Computed values

[r²SCAN] amorphous InGaZnO4, Zn atom (bonded to 3 O; to 4 O without the defect; 1.99 Å from the defect) at an O vacancy (charge 0; the missing O was bonded to 2 Ga and 1 Zn; nearest metals Ga at 1.6 Å, Ga at 1.6 Å, Zn at 2.0 Å, Zn at 3.8 Å and In at 3.8 Å) (remark: not checked against measurements; a learned potential made the glass; with the core hole its sign may differ): Zn 1s binding energy shift in the initial-state approximation, relative to the Zn mean in the pristine film = 1.17 eV, defect-induced initial-state shift in the Zn 1s binding energy of the same atom = 0.82 eV